We ran rev-vdW-DF2 with spin-orbit coupling on an α-In₂Se₃ vdW bilayer stacked AbBcA BaCcB with fourfold coordination in the two outer cation planes (registry given bottom first, anions in caps, symmetric dual-gate FET doping, electronic T = 300 K, frozen ions) (remark: not checked against measurements) and found that its share of the carriers on layer 1 from the bottom with 0.3×10¹³ electrons per cm² is 0.48, its share of the carriers on layer 2 from the bottom with 0.3×10¹³ electrons per cm² is 0.52, its share of the carriers on layer 1 from the bottom with 1×10¹³ electrons per cm² is 0.48, its share of the carriers on layer 2 from the bottom with 1×10¹³ electrons per cm² is 0.52, its share of the carriers on layer 1 from the bottom with 3×10¹³ electrons per cm² is 0.49 and its share of the carriers on layer 2 from the bottom with 3×10¹³ electrons per cm² is 0.51. We ran ωB97X-D3(BJ) on gaseous CH2F⁺ (singlet, cation of: fluoromethyl radical) and found that its zero-point energy is 0.737 eV. We ran DFT-r2SCAN on ruthenium monosilicide (RuSi) (No. 221) ([110] tensile deformation with full transverse and shear relaxation) (remark: past the first instability in r2SCAN) and found that its true tensile stress (at 7.5% tensile strain) is 18.2 GPa, its true tensile stress (at 10% tensile strain) is 23.0 GPa, its true tensile stress (at 12.5% tensile strain) is 26.5 GPa, its true tensile stress (at 15% tensile strain) is 29.1 GPa, its true tensile stress (at 17.5% tensile strain) is 30.9 GPa and its true tensile stress (at 20% tensile strain) is 32.1 GPa. We ran ωB97M-V/SMD//B3LYP-D4 on aqueous Si-N bond scission in Si(NH₂)₃-NHSi(OH)₃ (a cluster representing silicon nitride) by HF in the presence of H₃O⁺ (3 extra explicit H2O, [preassociated etchant] = 1 M, associative mechanism) (remark: this method missed its lab check) and found that its Gibbs energy of the eighth transition state relative to the separated reactants (Si-N breaks, 25 °C) is -107.2 kJ/mol and its Gibbs energy of the product complex relative to the separated reactants (25 °C) is -194.3 kJ/mol. We ran DFT-r2SCAN on interstitial F in monoclinic HfO2 (P21/c) (net spin 1 μB at charge 0 and 0 μB at charge -1, in a metastable form at charge 0) (remark: the host also self-traps holes; such energies were too low in their lab check) and found that its vertical photoionization energy (hole release from charge 0) is 2.08 eV. When the aqueous conversion of [Pt(C2H7NO)(H2O)2]²⁺ (square planar, singlet, ligand bound by 1 alcohol OH and 1 amine N, protonated at coordinated alcohol O) to [Pt(C2H7NO)(H2O)3]²⁺ (square planar, singlet, ligand bound by 1 amine N, protonated at alcohol O) (balanced by liquid water; ligand, in any protonation state: ethanolamine) is calculated with r2SCAN-D4/SMD//B3LYP-D4 with no outer waters (remark: not checked against measurements), the standard Gibbs energy change at 25 °C is 3.6 kJ/mol. We ran harmonic transition-state theory on rev-vdW-DF2 on the elementary step Ta(NH₂)Cl₃* → Ta(NH₂)Cl₂* + Cl* on the N-terminated (101̄1) surface of ε-phase TaN (remark: this method missed its lab check on barriers; no saddle was found on the path) and found that its log10 of the forward rate constant in s⁻¹ (200 °C) is 13.0, its log10 of the forward rate constant in s⁻¹ (300 °C) is 13.1, its log10 of the forward rate constant in s⁻¹ (400 °C) is 13.1 and its log10 of the backward rate constant in s⁻¹ (300 °C, per site at unit coverages) is 7.6. We ran HSE06 on r2SCAN geometries on an In atom (bonded to 6 O at 2.19 to 2.30 Å) in amorphous In-Zn mixed oxide with a molar In-to-Zn ratio of 1:3 (defect-free quenched configuration #4) (remark: such values missed their lab check, which had only other elements; a learned potential made the glass) and found that its quadrupole coupling C_Q of ¹¹⁵In is 138 MHz. When the rupture of the Ge–N bond of Ge(OH)₃-NHGe(OH)₃ (a molecular model of the oxidised surface of germanium nitride) by the HF₂⁻ anion in water (microsolvated by 3 extra waters, 1 mol/L etchant, associative route) is calculated with LC-ωPBE-D3(BJ)/SMD//B3LYP-D4 (remark: this method missed its lab check), the Gibbs energy barrier at 25 °C (largest rise from the reactants or any minimum reached first) is 30.7 kJ/mol and the log10 of the Eyring rate per bond in s⁻¹ (25 °C, 1 mol/L of etchant) is 7.4. When the gas-phase reaction Si2Cl6 → SiCl3 + SiCl3 is calculated with a collision-limit estimate on r2SCAN-D4//PBE0-D3(BJ) (remark: not checked against measurements), the log10 of an upper bound on the high-pressure rate constant in s⁻¹ (200 °C) is -12.3, the log10 of an upper bound on the high-pressure rate constant in s⁻¹ (300 °C) is -6.7 and the log10 of an upper bound on the high-pressure rate constant in s⁻¹ (400 °C) is -2.7. When Rh/Cu(100), single adatom at a close-packed step is calculated with transition-state theory on r2SCAN+rVV10 (remark: this method missed its lab check on barriers; the adatom is metastable, as it's lower once it enters or rearranges the surface), the rate per path of hopping on the terrace (25 °C) is 0.0013 s⁻¹, the rate per path of hopping on the terrace (100 °C) is 1.7 s⁻¹, the rate per path of hopping on the terrace (250 °C) is 5800 s⁻¹ and the rate per path of hopping on the terrace (400 °C) is 540000 s⁻¹. We ran PBE0-D3(BJ) on gaseous InCl2(NH2) and found that its dipole moment is 2.83 D, its HOMO energy is -8.13 eV, its calculated HOMO-LUMO gap is 5.95 eV, its zero-point energy is 71.8 kJ/mol, its standard entropy at 298 K is 354 J/(mol K) and its harmonic wavenumber of the strongest infrared band is 446 cm-1. We ran HSE06 on r2SCAN+rVV10 geometries on polar o-HfO₂ with 12.5% of the cations replaced by Yb and 3.12% of the O sites left vacant as compensation (0 GPa, one Hf₂₈Yb₄O₆₂ quasirandom supercell, spatially uniform +P to −P switching, tetragonal pathway) (remark: not checked against measurements) and found that its switching barrier is 37.0 meV per formula unit. When Pca21-phase ZrO₂ doped with 12.5% Y and 6.25% Ti (cation-site basis) and containing 3.12% compensating O vacancies (O-site basis) (0 GPa, one Zr₂₆Y₄Ti₂O₆₂ quasirandom supercell, spatially uniform +P to −P switching, tetragonal pathway) is calculated with HSE06 on r2SCAN+rVV10 geometries (remark: not checked against measurements; the polar phase is strongly distorted; the tetragonal structure is distorted; the reversed state isn't stable), the barrier to reach the tetragonal phase is 24.0 meV per formula unit. We ran DLPNO-CCSD(T)/CBS//B3LYP-D4 plus ωB97M-V/SMD solvation with no outer waters on the reaction [Co(H₂O)₆]³⁺ + C₃H₃N₂⁻ ⇌ [Co(C₃H₄N₂)(OH)(H₂O)₄]²⁺ + H₂O in aqueous solution (ligand, in any protonation state: pyrazole) (remark: the same calculation in ωB97M-V/SMD missed its lab check; the method's mean absolute error on like measurements is 9.5 log units) and found that its log10 of the binding constant at 25 °C is 35.1. We ran LC-ωPBE-D3(BJ)/SMD//B3LYP-D4 on B-O bond cleavage in B(OH)₂-OSi(OH)₃ (a borosilicate glass cluster model) by HF with H₃O⁺ in aqueous solution (3 extra explicit H2O, [preassociated etchant] = 1 M, associative mechanism) (remark: this method missed its lab check; in ωB97M-V/SMD it lies below a neighboring minimum, so is no barrier from that side) and found that its Gibbs energy of the second transition state relative to the separated reactants (H transfer, 25 °C) is 10.8 kJ/mol. We ran DFT-r2SCAN on the Al_Si–Fᵢ pair in diamond cubic silicon (No. 227) (charge 0, C1 symmetry, atom: the defect's F, with 1 Si and 1 Al as neighbours) and found that its single-atom (Einstein) wavenumber (stiffest axis, with all other atoms held) is 645 cm-1, its single-atom (Einstein) wavenumber (middle axis, with all other atoms held) is 117 cm-1 and its single-atom (Einstein) wavenumber (softest axis, with all other atoms held) is 109 cm-1. When the gas-phase reaction GeCl4(py) → GeCl4 + pyridine (py: pyridine) is calculated with ωB97M-V//PBE0-D3(BJ) (remark: not checked against measurements), the bond dissociation enthalpy at 298 K is 13.9 kJ/mol, the Gibbs energy of reaction at 298 K and 1 bar is -31 kJ/mol, the Gibbs energy of reaction at 500 K and 1 bar is -64 kJ/mol and the Gibbs energy of reaction at 700 K and 1 bar is -97 kJ/mol. When the gas-phase reaction Al(CF3)Cl2 → Al(CF3)Cl + Cl is calculated with a collision-limit estimate on r2SCAN-D4//PBE0-D3(BJ) (remark: not checked against measurements), the log10 of an upper bound on the high-pressure rate constant in s⁻¹ (200 °C) is -35.9, the log10 of an upper bound on the high-pressure rate constant in s⁻¹ (300 °C) is -26.7 and the log10 of an upper bound on the high-pressure rate constant in s⁻¹ (400 °C) is -20.2. We ran transition-state theory on ωB97M-V//PBE0-D3(BJ) on the gas-phase reaction ZnH(iPr) → ZnH2 + propene (remark: not checked against measurements) and found that its log10 of the high-pressure rate constant in s⁻¹ (200 °C) is -7.3, its log10 of the high-pressure rate constant in s⁻¹ (300 °C) is -3.7 and its log10 of the high-pressure rate constant in s⁻¹ (400 °C) is -1.1. We ran DD-RSH-CAM on the Hf_Y defect in rhombohedral yttrium oxyfluoride and found that its distance from the Hf atom to its nearest neighbour, O (charge +1) is 2.05 Å, its displacement of the Hf atom from the lattice site (charge +1) is 0.12 Å, its distance from the Hf atom to its nearest neighbour, O (charge 0) is 2.03 Å, its displacement of the Hf atom from the lattice site (charge 0) is 0.12 Å, its distance from the Hf atom to its nearest neighbour, O (charge -1) is 2.02 Å and its displacement of the Hf atom from the lattice site (charge -1) is 0.13 Å. We ran rev-vdW-DF2//r2SCAN+rVV10 on Ru(EtCp)2 adsorbed on hydroxylated α-Al2O3(0001), with 15.3 bridging OH per nm² (molecularly adsorbed at 0.73 per nm²) (remark: not checked against measurements) and found that its adsorption energy (negative if bound) is -0.89 eV. When the formation of MoO(OH)I₃ from MoO₂I₂ and HI via gas-phase addition is calculated with ωB97M-V//ωB97X-D3(BJ) (remark: not checked against measurements; part of the path wasn't followed, so the barrier may be higher), the activation enthalpy at 298 K (from separated reactants, singlet path) is 62.8 kJ/mol. When an O atom (bonded to 4 In; 2.47 Å from the defect) at an O vacancy (charge +2; the missing O was bonded to 2 In and 1 Ga; nearest metals In at 2.4 Å, In at 2.5 Å, Ga at 3.0 Å, In at 3.2 Å and Ga at 3.4 Å) in amorphous In-Ga oxide (In:Ga = 3:1) is calculated with HSE06 on r2SCAN geometries (remark: such values missed their lab check; a learned potential made the glass), the quadrupole coupling C_Q of ¹⁷O is -2.36 MHz.